bare Ge(100) in the p(2×2) buckled-dimer reconstruction, surface Ge atom (bonded to 3 Ge, and to O of the adsorbate; 0.4 Å below the adsorbate-free surface's top heavy atom) beside the adsorbed product of the step MeOH → OMe* + H* (MeOH dissociates at a bond to H), θ = 0.78 nm⁻²
functional: r2SCAN+rVV10
remark: the product may have lower forms
minimum Ge–Ge bond length: 2.47 angstrom
longest Ge-Ge bond distance: 2.49 angstrom
d(Ge–O_ads): 1.79 angstrom